Computed values

Crystal & Symmetry & Theory & Result \\
\hline
Mn$_4$Pd$_{15}$Bi & P4/mmm, No. 123 & r2SCAN & minimum manganese–palladium bond distance d$_{min}$ 2.74 Å; distance between nearest palladium atoms 2.74 Å; minimum palladium–bismuth bond distance d$_{min}$ 2.80 Å \\
TiSnSe$_3$ & Pnma, No. 62 & r²SCAN + spin-orbit coupling & spin splitting of the valence band 0.00 meV; valence-band spin-splitting coefficient α 0.00 eV Å; magnitude of the conduction-band spin splitting 0.00 meV; SOC-induced spin-splitting parameter α (conduction band) 0.00 eV Å \\